First-principles data

When Ti3Sn (No. 59) ([001] axis strained uniaxially by +2%) is calculated with r²SCAN, the D(E) averaged from about 0.2 eV below to about 0.2 eV above E_F is 1.053 states/eV per atom, the strain energy E_s is 3.580 meV per atom and the σ (uniaxial, tension positive) is 3.401 GPa.
We ran GGA-PBEsol on Rb2AuTlF6 (No. 225) (in the unit cell of Rb2AgTlF6) and found that its D(E) averaged from about 0.2 eV below to about 0.2 eV above E_F is 0.270 states/eV per atom.
We ran r2SCAN-L on Ta2GaC MAX phase (P63/mmc) (+2.25% uniaxial strain along [1-100], other dimensions held) and found that its D(E) averaged from about 0.2 eV below to about 0.2 eV above E_F is 0.407 states/eV per atom.
We ran GGA-PBEsol on Ni3In (No. 194) (at 12 GPa) and found that its D(E) averaged from about 0.2 eV below to about 0.2 eV above E_F is 1.128 states/eV per atom, its spin polarisation near the Fermi level is -31.88 % and its maximum atom-resolved spin moment is 0.147 μB.
When ScPdNiGa (F-43m) is calculated with MS-B86bl, the D(E) averaged from about 0.2 eV below to about 0.2 eV above E_F is 0.535 states/eV per atom and the mean carrier speed at the Fermi energy is 5.593 10⁵ m/s.
When Lu3In5 (No. 65) (in the unit cell of Sc3In5) is calculated with r2SCAN+SOC, the D(E) averaged from about 0.2 eV below to about 0.2 eV above E_F is 0.411 states/eV per atom.
We ran GGA-PBEsol on Ti4FeRh (P4/mmm) (-0.5% uniaxial strain along [110]) and found that its D(E) averaged from about 0.2 eV below to about 0.2 eV above E_F is 0.822 states/eV per atom, its strain energy E_s is 0.268 meV per atom and its σ (uniaxial, tension positive) is -0.913 GPa.
When Tm3PbB (No. 221) is calculated with r²SCAN, the D(E) averaged from about 0.2 eV below to about 0.2 eV above E_F is 2.102 states/eV per atom, the spin polarisation near the Fermi level is -84.19 % and the maximum atom-resolved spin moment is 1.706 μB.